Simulation summary

Formula	Symmetry	Functional	Bulk modulus B$_{0}$ [GPa]
orthorhombic CaGa$_{2}$Zn	Cmcm	SevenNet-0 (machine-learned potential)	50
orthorhombic CoCu$_{2}$Ni$_{3}$Sn$_{2}$	Fmmm	DFT (PBEsol)	177